Calculated properties

Y on the B site (Y_B) in zincblende BP in #216 (1×10²⁰ cm⁻³ neutral defects, Y displaced from the lattice site after relaxation) was studied in PBEsol (partly with r²SCAN force constants) + T-matrix and Boltzmann transport (remark: the same calculation in r2SCAN missed its lab check; from a small supercell, whose images affect the defect strongly), where its average defect scattering rate of 1.5 THz phonons from mass contrast alone equals 0.28 ns⁻¹, its average defect scattering rate of 2 THz phonons from mass contrast alone equals 1.0 ns⁻¹, its average defect scattering rate of 3 THz phonons from mass contrast alone equals 8.9 ns⁻¹, its average defect scattering rate of 4 THz phonons from mass contrast alone equals 79 ns⁻¹, its average defect scattering rate of 6 THz phonons from mass contrast alone equals 140 ns⁻¹ and its average defect scattering rate of 8 THz phonons from mass contrast alone equals 73 ns⁻¹.
As on the Ga site (As_Ga) in corundum-type Ga2O3 (defect charge +2, concentration 1e20 cm⁻³, carrier-phonon scattering not included) was studied in HSE06 (partly with r²SCAN force constants) + T-matrix and Boltzmann transport (remark: the same calculation in r2SCAN missed its lab check on dopants that give free carriers), where its average defect scattering rate of 1.5 THz phonons from mass contrast alone equals 0.0015 ns⁻¹, its average defect scattering rate of 2 THz phonons from mass contrast alone equals 0.0054 ns⁻¹, its average defect scattering rate of 3 THz phonons from mass contrast alone equals 0.044 ns⁻¹, its average defect scattering rate of 4 THz phonons from mass contrast alone equals 0.33 ns⁻¹, its average defect scattering rate of 6 THz phonons from mass contrast alone equals 0.51 ns⁻¹ and its average defect scattering rate of 8 THz phonons from mass contrast alone equals 0.65 ns⁻¹.